DFT results

transition-state theory on r2SCAN+rVV10 run on bare Ru(0001), reaction Ru(EtCp)2 → C14H17Ru* + H* (by C-H scission; Ru(EtCp)2 = bis(ethylcyclopentadienyl)ruthenium) at a full inhibitor layer of methanethiol (bound by MeSH → CH3S* + ½ H2; 6.3 per nm²), less one molecule per cell,, 1.57 nm² cell, gas at 10 Pa (remark: not checked against measurements; assumes that the H is carried off; with estimated vibrations) finished: base-10 logarithm of the per-site net rate in s⁻¹ at 150 °C, assuming no competing reactions = -5.1, base-10 logarithm of the per-site net rate in s⁻¹ at 250 °C, assuming no competing reactions = -4.5, base-10 logarithm of the per-site net rate in s⁻¹ at 350 °C, assuming no competing reactions = -4.0
transition-state theory on rev-vdW-DF2//r2SCAN+rVV10 run on amorphous Al2O3 with 7.2 OH per nm², reaction O-H* + MoO2Br2 → O-MoO2Br* + HBr at a full inhibitor layer of aniline (bound by aniline + OH* → C6H6N* + H2O; 4.5 per nm²), less one molecule per cell,, 1.11 nm² cell, gas at 10 Pa (remark: not checked against measurements; from a constrained structure, not a true saddle; one patch of a glass that a learned potential made; the products lie above the transition state; the slab has a lower form; with estimated vibrations) finished: base-10 logarithm of the per-site net rate in s⁻¹ at 250 °C, assuming no competing reactions = -6.8, base-10 logarithm of the per-site net rate in s⁻¹ at 400 °C, assuming no competing reactions = -5.5, base-10 logarithm of the per-site net rate in s⁻¹ at 550 °C, assuming no competing reactions = -4.6
transition-state theory on rev-vdW-DF2//r2SCAN+rVV10 run on dried amorphous SiO2 surface exposing strained Si sites (free OH density 1.4 nm⁻²), reaction Hf(NMe2)4 → HfC4H12N2* + C2H6N* + C2H6N* (Hf(NMe2)4 = tetrakis(dimethylamido)hafnium) at a full inhibitor layer of butanethiol (bound by BuSH → C4H9S* + H*; 0.7 per nm²), supercell area 1.45 nm², p_gas = 10 Pa (remark: not checked against measurements; an unconfirmed saddle; one patch of a glass that a learned potential made; the product can fall back, so it assumes a further step that takes 1 s; the slab has a lower form; with estimated vibrations) finished: base-10 logarithm of the per-site net rate in s⁻¹ at 150 °C, assuming no competing reactions = -3.1, base-10 logarithm of the per-site net rate in s⁻¹ at 250 °C, assuming no competing reactions = -6.3, base-10 logarithm of the per-site net rate in s⁻¹ at 350 °C, assuming no competing reactions = -8.6
transition-state theory on optB88-vdW//r2SCAN+rVV10 run on H-terminated Si(100)-(2×1), one H per surface dimer atom, reaction Si(nPr)(OMe)3 → Si(nPr)(OMe)2* + OMe* (opening one of the surface's Si-Si bonds; Si(nPr)(OMe)3 = trimethoxy(propyl)silane), supercell area 1.18 nm², p_gas = 10 Pa (remark: r2SCAN+rVV10 missed its lab check on sticking probabilities; the product can fall back, so it assumes a further step that takes 1 s; with estimated vibrations) finished: base-10 logarithm of the per-site net rate in s⁻¹ at 150 °C, assuming no competing reactions = -16.7, base-10 logarithm of the per-site net rate in s⁻¹ at 250 °C, assuming no competing reactions = -15.8, base-10 logarithm of the per-site net rate in s⁻¹ at 350 °C, assuming no competing reactions = -16.0, base-10 logarithm of the per-site net rate in s⁻¹ at 450 °C, assuming no competing reactions = -16.2
transition-state theory on HSE06-D3(BJ)//r2SCAN+rVV10 run on NH2/NH-terminated amorphous Si3N4 (4.3 NH2/nm², 4.3 NH/nm²), reaction [C4H10N]H* + Ru(EtCp)2 → [C4H10N]Ru(EtCp)* + EtCpH (Ru(EtCp)2 = bis(ethylcyclopentadienyl)ruthenium) at a full inhibitor layer of butylamine (bound by BuNH2 → C4H11N*; 1.7 per nm²), less one molecule per cell,, supercell area 1.16 nm², p_gas = 10 Pa (remark: not checked against measurements; from a constrained structure, not a true saddle; its edge-sharing tetrahedra may be unusually reactive; one patch of a glass that a learned potential made; the final products' energy is unknown; the slab has a lower form; with estimated vibrations) finished: base-10 logarithm of the per-site net rate in s⁻¹ at 150 °C, assuming no competing reactions = -47.9, base-10 logarithm of the per-site net rate in s⁻¹ at 250 °C, assuming no competing reactions = -39.0, base-10 logarithm of the per-site net rate in s⁻¹ at 350 °C, assuming no competing reactions = -33.0
transition-state theory on r2SCAN+rVV10 run on amorphous Ta2O5 with 4.7 OH per nm², reaction SiMe2(NMe2)2 → SiC6H18N2(H)* (in which the surface's O-H bond parts, with what it took from the surface in brackets; SiMe2(NMe2)2 = bis(dimethylamino)dimethylsilane), 1.27 nm² cell, gas at 10 Pa (remark: this method missed its lab check on sticking probabilities; no saddle was found; one patch of a glass that a learned potential made; the product can fall back, so it assumes a further step that takes 1 s; the slab has a lower form) finished: base-10 logarithm of the per-site net rate in s⁻¹ at 150 °C, assuming no competing reactions = 2.3, base-10 logarithm of the per-site net rate in s⁻¹ at 250 °C, assuming no competing reactions = -1.0, base-10 logarithm of the per-site net rate in s⁻¹ at 350 °C, assuming no competing reactions = -3.2, base-10 logarithm of the per-site net rate in s⁻¹ at 450 °C, assuming no competing reactions = -4.8
transition-state theory on HSE06-D3(BJ)//r2SCAN+rVV10 run on bare amorphous HfO2, reaction MoO2Cl2 → MoO2Cl* + Cl* at a full inhibitor layer of (dimethylamino)trimethylsilane (bound by SiMe3(NMe2) → SiC3H9* + C2H6N*; 0.8 per nm²), 1.19 nm² cell, gas at 10 Pa (remark: not checked against measurements; one patch of a glass that a learned potential made; the product can fall back, so it assumes a further step that takes 1 s; with estimated vibrations) finished: base-10 logarithm of the per-site net rate in s⁻¹ at 250 °C, assuming no competing reactions = -0.6, base-10 logarithm of the per-site net rate in s⁻¹ at 400 °C, assuming no competing reactions = -1.2, base-10 logarithm of the per-site net rate in s⁻¹ at 550 °C, assuming no competing reactions = -3.3
transition-state theory on r2SCAN+rVV10 run on amorphous TiO2 with 4.1 OH/nm², reaction Mo(CO)6 → Mo(CO)5* + CO, supercell area 1.46 nm², p_gas = 10 Pa (remark: this method missed its lab check on sticking probabilities; one patch of a glass that a learned potential made) finished: base-10 logarithm of the per-site net rate in s⁻¹ at 150 °C, assuming no competing reactions = -7.7, base-10 logarithm of the per-site net rate in s⁻¹ at 250 °C, assuming no competing reactions = -6.3, base-10 logarithm of the per-site net rate in s⁻¹ at 350 °C, assuming no competing reactions = -5.3, base-10 logarithm of the per-site net rate in s⁻¹ at 450 °C, assuming no competing reactions = -4.6
transition-state theory on optB88-vdW//r2SCAN+rVV10 run on bare Cu(111) slab, reaction RuO4 → RuO3* + O* at a full inhibitor layer of 1,2,4-triazole (bound by triazole → C2H2N3* + ½ H2; 5.4 per nm²), supercell area 1.48 nm², p_gas = 10 Pa (remark: not checked against measurements; from a constrained structure, not a true saddle; the inhibitors move aside, over an unknown barrier; the rate leaves out the wait in a deeper state, so may be far too fast; the top may be a constrained point on the way into the layer; with estimated vibrations) finished: base-10 logarithm of the per-site net rate in s⁻¹ at 150 °C, assuming no competing reactions = -3.3, base-10 logarithm of the per-site net rate in s⁻¹ at 250 °C, assuming no competing reactions = -5.0, base-10 logarithm of the per-site net rate in s⁻¹ at 350 °C, assuming no competing reactions = -6.1
transition-state theory on r2SCAN+rVV10 run on bare (100) face of TiN, reaction HfCl4 → HfCl3* + Cl* at a full inhibitor layer of pyridine (bound by pyridine → C5H4N* + ½ H2; 4.5 per nm²), less one molecule per cell,, supercell area 1.78 nm², p_gas = 10 Pa (remark: not checked against measurements; an unconfirmed saddle; other bonds change too; the product can fall back, so it assumes a further step that takes 1 s; with estimated vibrations) finished: base-10 logarithm of the per-site net rate in s⁻¹ at 150 °C, assuming no competing reactions = -2.6, base-10 logarithm of the per-site net rate in s⁻¹ at 250 °C, assuming no competing reactions = -4.5, base-10 logarithm of the per-site net rate in s⁻¹ at 350 °C, assuming no competing reactions = -5.9
transition-state theory on r2SCAN+rVV10 run on bare Mo(110) slab, reaction Mo(CO)6 → Mo(CO)5* + CO* at a full inhibitor layer of benzenethiol (bound by PhSH → C6H5* + S* + ½ H2; 2.0 per nm²), supercell area 1.54 nm², p_gas = 10 Pa (remark: not checked against measurements; the product can fall back, so it assumes a further step that takes 1 s; with estimated vibrations) finished: base-10 logarithm of the per-site net rate in s⁻¹ at 150 °C, assuming no competing reactions = -2.5, base-10 logarithm of the per-site net rate in s⁻¹ at 250 °C, assuming no competing reactions = -2.8, base-10 logarithm of the per-site net rate in s⁻¹ at 350 °C, assuming no competing reactions = -4.1
transition-state theory on rev-vdW-DF2//r2SCAN+rVV10 run on bare W(110) slab, reaction Hf(NMe2)4 → C8H23HfN4* + H* (by C-H scission; Hf(NMe2)4 = tetrakis(dimethylamido)hafnium) at a full inhibitor layer of methanethiol (bound by MeSH → CH3S* + ½ H2; 8.1 per nm²), less one molecule per cell,, supercell area 1.48 nm², p_gas = 10 Pa (remark: not checked against measurements; a product has no bond to the surface, and might desorb; an unconfirmed saddle; the reference layer relaxed to a lower form; with estimated vibrations) finished: base-10 logarithm of the per-site net rate in s⁻¹ at 150 °C, assuming no competing reactions = -29.8, base-10 logarithm of the per-site net rate in s⁻¹ at 250 °C, assuming no competing reactions = -25.5, base-10 logarithm of the per-site net rate in s⁻¹ at 350 °C, assuming no competing reactions = -22.4
transition-state theory on rev-vdW-DF2//r2SCAN+rVV10 run on Cu2O(100) model of the Cu native oxide, with 5.6 bridging OH sites per nm², reaction O-H* + HfCp2Cl2 → O-Hf(C5H5)Cl2* + CpH (HfCp2Cl2 = dichlorobis(cyclopentadienyl)hafnium), supercell area 1.43 nm², p_gas = 10 Pa (remark: this method missed its lab check on sticking probabilities; with estimated vibrations) finished: base-10 logarithm of the per-site net rate in s⁻¹ at 150 °C, assuming no competing reactions = -5.5, base-10 logarithm of the per-site net rate in s⁻¹ at 250 °C, assuming no competing reactions = -4.9, base-10 logarithm of the per-site net rate in s⁻¹ at 350 °C, assuming no competing reactions = -4.4, base-10 logarithm of the per-site net rate in s⁻¹ at 450 °C, assuming no competing reactions = -4.0
transition-state theory on rev-vdW-DF2//r2SCAN+rVV10 run on hydroxylated rutile SnO2(110), with 4.7 terminal OH and 4.7 bridging OH per nm², reaction O-H* + SiMe3(NMe2) → O-SiMe3* + HNMe2 (SiMe3(NMe2) = (dimethylamino)trimethylsilane), 1.29 nm² cell, gas at 10 Pa (remark: this method missed its lab check on sticking probabilities; a lower path may exist; a lower, reacted state exists; sensitive to the slab's thickness) finished: base-10 logarithm of the per-site net rate in s⁻¹ at 150 °C, assuming no competing reactions = -4.8, base-10 logarithm of the per-site net rate in s⁻¹ at 250 °C, assuming no competing reactions = -4.4, base-10 logarithm of the per-site net rate in s⁻¹ at 350 °C, assuming no competing reactions = -4.0, base-10 logarithm of the per-site net rate in s⁻¹ at 450 °C, assuming no competing reactions = -3.8
transition-state theory on r2SCAN+rVV10 run on bare Co(0001), reaction [C2H3O2]* + Ru(tmm)(CO)3 → [C2H3O2]Ru(tmm)(CO)2* + CO (Ru(tmm)(CO)3 = tricarbonyl(trimethylenemethane)ruthenium) at a full inhibitor layer of acetic acid (bound by AcOH → C2H3O2* + ½ H2; 6.8 per nm²), 1.47 nm² cell, gas at 10 Pa (remark: not checked against measurements; from a constrained structure, not a true saddle; the separated products may be too high; with estimated vibrations) finished: base-10 logarithm of the per-site net rate in s⁻¹ at 150 °C, assuming no competing reactions = -20.2, base-10 logarithm of the per-site net rate in s⁻¹ at 250 °C, assuming no competing reactions = -16.6, base-10 logarithm of the per-site net rate in s⁻¹ at 350 °C, assuming no competing reactions = -14.1